DFT results

formula  space group  method  cell volume per atom [Å³ per atom]
Sc3Ge  No. 86  DFT (r2SCAN)  21.9
Sc3RuAg2  No. 65  DFT (r2SCAN)  18.6